{"formula": "SbSe", "sg": "P-3m1", "xc": "optB88-vdW", "atomic volume [Å3/atom]": 29.3}
{"formula": "hexagonal VCoGe", "sg": "P63mc, No. 186", "xc": "RPA@r²SCAN", "remark": "doubtful: it includes the strain energy of another functional's geometry", "ΔE (vs. P4/nmm phase) [meV atom⁻¹]": -326.5}